Computed values

TiSn₂SiO₈ in P3m1, no. 156 by PBE+U (remark: doubtful: the cell and its end members may not have kept one structure) → ΔE_mix vs. P3m1 TiSi₃O₈ and P3m1 TiSn₃O₈ 18.63 meV atom⁻¹
TiSnSi2O8 in P3m1 by rigid-ion Morse (force field) (remark: doubtful: the cell and its end members may not have kept one structure) → ΔE_mix vs. P3m1 TiSi₃O₈ and P3m1 TiSn₃O₈ 2.716 meV atom⁻¹